We ran B2GP-PLYP-D3(BJ)//ωB97X-D3(BJ) on the gas-phase dissociative electron attachment e⁻ + Y(SMe)3 → Y(SMe)2⁻ (rearranged) + SMe (remark: not checked against measurements) and found that its thermochemical threshold energy at 0 K is 2.76 eV.